DFT results

When GeSb<sub>2</sub>Te<sub>4</sub> [#166] (ε_[1-100] = -0.75%, uniaxial) is calculated with DFT (r2SCAN), the density of states within about 0.2 eV of the Fermi energy is 0.309 states/eV per atom.
We ran SevenNet-l3i5 (machine-learned potential) on LiAlNi<sub>4</sub>Se<sub>8</sub> [#216] and found that its heat of formation is -0.40 eV/atom.
When CoPSe3 [R-3] is calculated with vdW-DF-cx, the density of states within about 0.2 eV of the Fermi energy is 0.356 states/eV per atom.
When Hf<sub>2</sub>N<sub>2</sub>O [#12] is calculated with DFT (r2SCAN), the D<sub>calc</sub> is 11.35 g/cm^3, the mean nearest-neighbour (NN) spacing is 2.114 angstrom, the lattice constant a is 13.59 angstrom, the b is 3.239 angstrom, the c is 8.124 angstrom and the lattice angle β of the conventional cell is 100.4 °.
When a 2D form of TaPtS<sub>3</sub>Se (in-plane strain: -1%, biaxial) is calculated with MACE-MPA-0 (machine-learned potential), the ΔE vs. the undeformed cell is 2.480 meV atom⁻¹ and the mean in-plane stress (σ<sub>xx</sub> + σ<sub>yy</sub>)/2 (negative in compression) is -1.167 N/m.
We ran DFT-PBE on CoPtCuNi [#99] and found that its D<sub>calc</sub> is 12.51 g/cm^3, its mean nearest-neighbour (NN) spacing is 2.545 angstrom, its lattice constant a is 2.657 angstrom, its c is 7.072 angstrom and its ⟨d⟩ from the Cu site to its 12 NNs is 2.569 angstrom.
We ran MACE-MPA-0 (machine-learned potential) on ZrPtSi<sub>2</sub> [#31] ((001) biaxial strain, ε = +2.4%) and found that its ΔE vs. the undeformed cell is 12.75 meV atom⁻¹ and its average in-plane stress (tensile positive) is 5.231 GPa.
We ran DFT-PBE on Co<sub>6</sub>Pd<sub>14</sub>Sb<sub>7</sub> [#148] and found that its volume per atom is 16.0 Å³/atom.